DFT results

compound  system  functional  remark  result
AlMe3 adsorbed on GaN(0001), with three Cl for every four top Ga atoms  molecular adsorption, coverage 0.95 nm⁻²  r²SCAN+rVV10  the slab has an unscreened polarization field; at best metastable, as a reacted form is lower in r2SCAN+rVV10; a bond of the surface opens  minimum Al-Cl distance between adsorbate Al and surface Cl 2.34 Å; minimum C-Ga distance between adsorbate C and surface Ga 1.99 Å; largest Δd(Al-C) on adsorption 0.300 Å; largest Δd(C-H) on adsorption -0.010 Å
AlMe2Cl adsorbed on Si0.5Ge0.5(100)-(2×1), with one Cl on each dimer atom  coverage 0.82 per nm², intact  r²SCAN+rVV10  one random arrangement of the alloy; at best metastable, as a reacted form is lower in r2SCAN+rVV10  minimum Al-Cl distance between adsorbate Al and surface Cl 2.44 Å; largest Δd(Al-Cl) on adsorption 0.073 Å
AlMe3 on Cl-terminated Ge(100)-(2×1) with one Cl per dimer atom  molecular adsorption, coverage 0.78 nm⁻²  r²SCAN+rVV10  at best metastable, as a reacted form is lower in r2SCAN+rVV10  minimum Al-Cl distance between adsorbate Al and surface Cl 2.81 Å; largest Δd(Al-C) on adsorption 0.011 Å